First-principles data

1. orthorhombic MgZn2O3 in Imm2, No. 44, (010) surface, slab thickness = 9.7 Å: r2SCAN E_surf 1.18 J/m^2
2. trigonal Sn3N4 in P31c, No. 159, Ge substitutional on Sn (site 1 of 2), 1 out of 12: PBEsol computed largest eigenvalue gap in the neighborhood of the Fermi level 0.349 eV, computed E_gap (HOMO-LUMO) 0.349 eV [experimental value: undoped Sn3N4 (γ, spinel, Fd-3m): band gap = 1.55 eV]
3. diamond cubic Si in Fd-3m, No. 227: PBE computed lowest direct bandgap 2.554 eV [experimental value: smallest direct gap = 3.4 eV (diamond, approximate)]
4. tetragonal InGa2AlP4 in P-4m2, No. 115, neutral Ga antisite on the In site, 32-atom supercell, elemental reference states: LDA (remark: doubtful: it includes the strain energy of another functional's geometry) E_f -0.40 eV
5. GeSiO4 in C2221, Bi substituting for Ge, 1 in 4: WC (remark: doubtful: it includes the strain energy of another functional's geometry) energy of substitution 3.20 eV
6. rhombohedral InTe in R3m, No. 160: r2SCAN harmonic average of the effective mass of holes over crystal directions 0.154 m_0 [experimental value: InTe (tetragonal, I4/mcm): hole mass = 0.26 m_e]
7. monoclinic SnGe2N4 in P2_1/m, No. 11: PBEsol (remark: doubtful) average high-frequency dielectric constant 5.732, direction-averaged n(0) 2.394
8. monoclinic Ti2CuAl3 in Cm, No. 8: PBE unit-cell parameter a 9.108 Å, b 3.838 Å, unit-cell edge length c 5.637 Å, β (conventional cell) 110.6 degrees
9. BSb, thin (110)-oriented layer, with a thickness of about 8 Å: PBE unit-cell parameter a 3.734 Å, b 5.280 Å, mean nearest-neighbor separation 2.237 Å, thickness t measured between outermost atomic centres 5.967 Å
10. Ni2GeSi in Pmn21, (010) surface, 15.7 Å film: PBEsol work function 4.68 eV
11. tetragonal Zr2GeSiO8 in I-4, No. 82, neutral Si antisite on the Zr site (site 1 of 2), 24-atom supercell, elemental reference states: SevenNet-l3i5 (machine-learned potential) E_f 6.09 eV
12. orthorhombic FeCoNi2 in Pmm2, No. 25, (110) surface, slab thickness = 4.1 Å: PBE magnetic moment per atom 1.53 μB per atom